Computed values

- Hf5IrBi2 [I4/mcm]: r²SCAN total magnetic moment per atom 0.00 μB per atom
- triclinic Sr2CaHf2Ta2O12 [P1]: r²SCAN total magnetic moment per atom 0.00 μB per atom
- tetragonal Mg2Zr3N5 [I4/mmm]: r2SCAN+rVV10 total magnetic moment per atom 0.00 μB per atom
- trigonal Rb2BaPb2UO9 [P-3m1]: HSE total magnetic moment per atom 0.00 μB per atom
- orthorhombic Hf4Sb5Te3 [Pmm2]: r²SCAN total magnetic moment per atom 0.00 μB per atom
- hexagonal La2ZnGeC6 [P-6m2]: GGA-PBEsol total magnetic moment per atom 0.00 μB per atom
- Fe2CoP6 [P-1]: r²SCAN total magnetic moment per atom 0.00 μB per atom
- AlBO3 [C2/c]: r²SCAN total magnetic moment per atom 0.00 μB per atom
- rhombohedral Ta6Zn7 [R-3m]: r²SCAN total magnetic moment per atom 0.00 μB per atom
- monoclinic ordered Ga0.2Al0.8P [Cm]: HSE total magnetic moment per atom 0.00 μB per atom
- triclinic Cs2RbBa2W2O8(AsO4) [P-1]: r2SCAN0 total magnetic moment per atom 0.00 μB per atom
- orthorhombic Li2BeSi5 [P212121]: r²SCAN total magnetic moment per atom 0.00 μB per atom